{"formula": "TiRuO4", "sg": "P-421m, no. 113", "case": "(100) face, 4.6 Å thick film", "xc": "DFT-PBEsol", "surface formation energy [J/m2]": 1.38}
{"formula": "Sn2GeTe2Se4", "case": "freestanding sheet", "xc": "PET-MAD-S 1.6 (machine-learned potential)", "ΔE_f [eV per atom]": -0.18}
{"formula": "GePb2", "sg": "I-4m2", "xc": "PET-OMAD-S (machine-learned potential)", "ΔE_f [eV per atom]": 0.28}
{"formula": "Cs4Au6S5", "sg": "P31m, no. 157", "case": "neutral Cs vacancy (V_Cs) (13-fold site), 30-atom supercell", "xc": "DFT-PBEsol", "mean radial shift ⟨Δr⟩ of the defect's first neighbours (negative if inward) [Å]": 0.030, "maximum host-atom displacement [Å]": 0.459}
{"formula": "InN", "case": "(10-10) face, 12.4 Å thick film", "xc": "DFT-r2SCAN", "valence band maximum below the vacuum level [eV]": 5.22}
{"formula": "Pt2SSe2Te", "sg": "P3m1, no. 156", "case": "freestanding sheet, layer count 1", "xc": "DFT (LDA)", "remark": "doubtful", "valence band maximum below the vacuum level [eV]": 4.70}
{"formula": "Ti2Cl3Br3", "sg": "Pm, no. 6", "xc": "PBE+D3(BJ)", "ΔE_f [eV per atom]": -1.59}
{"formula": "MnP-type NiSi", "sg": "Pnma", "xc": "DFT-PBEsol", "electronic density of states near the Fermi level (within about 0.2 eV) [states/eV per atom]": 0.256}
{"formula": "NiAs-type VP", "sg": "P63/mmc, no. 194", "case": "(10-10) face, 8.1 Å thick film", "xc": "DFT-PBE", "electronic density of states near the Fermi level (within about 0.2 eV) [states/eV per atom]": 0.827, "spin polarisation of the electronic states near the Fermi level [%]": 6.55, "highest spin magnetic moment among all atomic sites [Bohr magnetons]": 0.704}
{"formula": "oP10-FeB4", "case": "(010) face, 10.5 Å thick film", "xc": "r2SCAN+rVV10", "remark": "doubtful: the cells may be in different spin or electronic states, so their differences needn't come from the stated change", "electronic density of states near the Fermi level (within about 0.2 eV) [states/eV per atom]": 0.270}
{"formula": "NiCuAl", "sg": "F-43m, no. 216", "case": "(110) face, 7.9 Å thick film", "xc": "DFT (LDA)", "remark": "doubtful: it includes the strain energy of another functional's geometry", "surface formation energy [J/m2]": 1.58}
{"formula": "ScZnAlO4", "sg": "R3m, no. 160", "case": "(11-20) face, 4.8 Å thick film", "xc": "DFT-PBEsol", "surface formation energy [J/m2]": 1.39}
{"formula": "Co3NiSi4", "sg": "P21, no. 4", "case": "(100) face, 8.9 Å thick film", "xc": "DFT-r2SCAN", "electronic density of states near the Fermi level (within about 0.2 eV) [states/eV per atom]": 0.714}
{"formula": "CdHgSe2", "sg": "P3m1, no. 156", "case": "(11-20) face, 4.3 Å thick film", "xc": "DFT-PBEsol", "valence band maximum below the vacuum level [eV]": 5.67}
{"formula": "Sn2SeS3", "sg": "P-3m1, no. 164", "case": "freestanding sheet, layer count 1", "xc": "PBE+D3(BJ)", "nearest-neighbor distance averaged over all atoms [Å]": 2.610, "thickness between the outermost atoms [Å]": 3.292, "lattice parameter along the a axis [Å]": 7.410}
{"formula": "GaAlO3", "sg": "R-3, no. 148", "case": "(10-11) face, 12.2 Å thick film", "xc": "DFT (LDA)", "remark": "doubtful: it includes the strain energy of another functional's geometry", "surface formation energy [J/m2]": 2.34}